Computed values

B3LYP-D4/C-PCM with 12 explicit outer waters run on Mn(NH3)5(H2O)³⁺ (aq), high-spin octahedral, S = 2 finished: mean coordination bond length ⟨Mn–NH3⟩ = 2.090 angstrom, mean Mn–O(water) bond distance = 2.292 angstrom, count of donated hydrogen bonds to outer-sphere water = 13, number of hydrogen bonds accepted from outer-sphere water molecules = 1